MoV in Cmm2 was studied in HSE06, where its computed electronic band gap equals 0.00 eV.
Within LDA, Ga3Al2N4P in Cm (+2% biaxial strain in the (010) plane) is found to have a computed electronic band gap of 0.00 eV.
Within HSE06, GaMn2C in C2/m is found to have a computed electronic band gap of 0.00 eV.
Within HISS+SOC, ordered MoSi0.5Ge1.5 in Cm is found to have a computed electronic band gap of 0.00 eV.